The neutral platinum vacancy (site 1 of 5) in monoclinic Pt₅Ni₃Si₈ (space group Pm, #6) (32-atom supercell, elemental reference states) was studied in vdW-DF3-opt2 (remark: doubtful: it includes the strain energy of another functional's geometry), where its defect formation energy equals 1.8 eV.
Within PET-OMat-S (machine-learned potential), a neutral Ga vacancy (site 7 of 7) in Ga7AlAs7Sb (space group R3m) (48-atom cell, from the pure elements) is found to have a defect formation energy of 2.8 eV.
Within PET-OMat-S+D3(BJ) (machine-learned potential), the neutral indium self-interstitial in trigonal In₃Ga₃As₂Sb₄ (space group P3m1, #156) (36-atom supercell, elemental reference states) is found to have a defect formation energy of 1.2 eV.
A neutral C vacancy in Ti2Nb3CN4 (space group P-6m2) (40-atom cell, from the pure elements) was studied in PET-OMAD-S (machine-learned potential), where its defect formation energy equals 0.6 eV.
The neutral thallium vacancy in monoclinic NiTl₂PbO₆ (space group C2, #5) (30-atom supercell, elemental reference states) was studied in PBEsol (remark: doubtful: the cell isn't fully relaxed), where its defect formation energy equals 4.1 eV.
Within r2SCAN, a neutral Zn vacancy in Mg7Zn (space group P3m1) (72-atom cell, Mg-rich) is found to have a defect formation energy of 0.9 eV.
Within r2SCAN, a neutral Al-on-Mg antisite in MgGa2Al2 (space group I4/mmm) (45-atom cell, from the pure elements) is found to have a defect formation energy of 1.1 eV.
Within HSE06, neutral antisite yttrium on the gold sublattice (site 2 of 2) in tetragonal YRhAu₂ (space group I4̄m2, #119) (32-atom supercell, elemental reference states) (remark: doubtful: it includes the strain energy of another functional's geometry) is found to have a defect formation energy of 0.3 eV.
Neutral antisite arsenic on the indium sublattice (site 6 of 7) in triclinic In₇GaP₃As₅ (space group P1, #1) (32-atom supercell, elemental reference states) was studied in optB88-vdW (remark: doubtful: it includes the strain energy of another functional's geometry), where its defect formation energy equals 1.6 eV.
Neutral antisite magnesium on the zinc sublattice (site 1 of 3) in monoclinic MgZn₃SSe₃ (space group Cm, #8) (32-atom supercell, elemental reference states) was studied in WC (remark: doubtful: it includes the strain energy of another functional's geometry), where its defect formation energy equals -1.3 eV.
Within r2SCAN, the neutral gallium self-interstitial in tetragonal GaAl₃As₂Sb₂ (space group P4̄m2, #115) (32-atom supercell, elemental reference states) is found to have a defect formation energy of 2.5 eV.
Within PBEsol, the neutral titanium vacancy (site 2 of 3) in trigonal MnTi₃C₂As₂ (space group P3m1, #156) (32-atom supercell, elemental reference states) is found to have a defect formation energy of 5.0 eV.
The neutral selenium vacancy (site 4 of 5) in triclinic Ti₂Sn₂SSe₇ (space group P1, #1) (36-atom supercell, elemental reference states) was studied in mBEEF (remark: doubtful: it includes the strain energy of another functional's geometry), where its defect formation energy equals 0.2 eV.
A neutral Sc vacancy in ScPd5Te (space group P4/mmm) (28-atom cell, from the pure elements) was studied in OFR2, where its defect formation energy equals 4.2 eV.
Within PBEsol, the neutral tungsten vacancy in cubic WIr₇ (space group Fm3̄m, #225) (Ir-rich limit, 32-atom supercell) (remark: doubtful) is found to have a defect formation energy of 1.1 eV.
Within PBEsol, the neutral oxygen vacancy (site 1 of 3) in triclinic KCr₃O₈ (space group P1̄, #2) (36-atom supercell, elemental reference states) (remark: doubtful: it relaxed to a cell whose proportions differ from the given one's by over 8%) is found to have a defect formation energy of 4.3 eV.
Within r²SCAN+SOC, a neutral S vacancy (site 1 of 3) in Cd6S5Se (space group C2) (36-atom cell, from the pure elements) (remark: doubtful: it includes the strain energy of another functional's geometry) is found to have a defect formation energy of 3.0 eV.
A neutral Ni vacancy (site 2 of 2) in Ti8PdNi3 (space group P4/mmm) (48-atom cell, from the pure elements) was studied in PBEsol, where its defect formation energy equals 1.8 eV.
A neutral fluorine interstitial in cubic ZnPo (space group F4̄3m, #216) (Zn-rich limit, 32-atom supercell) was studied in r2SCAN, where its defect formation energy equals -2.2 eV.
Within SG4, a neutral Al vacancy in HfTi4Al2C3 (space group R-3m) (40-atom cell, from the pure elements) (remark: doubtful: it includes the strain energy of another functional's geometry) is found to have a defect formation energy of 3.0 eV.
Within LDA, the neutral yttrium vacancy (6-fold site) in trigonal Y₃Zr₂N₄ (space group P3̄m1, #164) (36-atom supercell, elemental reference states) (remark: doubtful: it includes the strain energy of another functional's geometry) is found to have a defect formation energy of 5.4 eV.
Within PET-MAD-S 1.6 (machine-learned potential), the neutral francium vacancy in orthorhombic FrRbSb₃ (space group Fmmm, #69) (30-atom supercell, elemental reference states) is found to have a defect formation energy of 1.8 eV.
A neutral Se vacancy in AgCuHgGeSe4 (space group I-4) (32-atom cell, from the pure elements) was studied in LDA (remark: doubtful: it includes the strain energy of another functional's geometry), where its defect formation energy equals 1.9 eV.
Within SevenNet-0 (machine-learned potential), neutral antisite niobium on the hafnium sublattice (site 1 of 2) in triclinic Hf₃Ta₂NbC₆ (space group P1̄, #2) (24-atom supercell, elemental reference states) is found to have a defect formation energy of 1.0 eV.